Q: What does r2SCAN meta-GGA give for an O atom (bonded to 1 In and 2 Ga; 2.83 Å from the defect) at an O vacancy (charge 0; the missing O was bonded to 3 In and 1 Ga; nearest metals In at 2.0 Å, Ga at 2.0 Å, In at 2.2 Å, In at 2.5 Å and Zn at 3.5 Å) in low-density a-InGaZnO₄ (ρ = 4.75 g/cm³) (remark: such values missed their lab check; a learned potential made the glass)?
A: The quadrupole coupling C_Q of ¹⁷O is 4.34 MHz and the field-gradient asymmetry η is 0.24.